Formula	Space group	Case	Theory	Remark	Result
Ti2CN (110) surface	P4/mmm	film thickness 6.4 Å	optB88-vdW	-	work function 3.8 eV
InAu2Bi	P-6m2	Cd_In center, on 1 of 8 sublattice sites	PBEsol	doubtful	energy of substitution 0.1 eV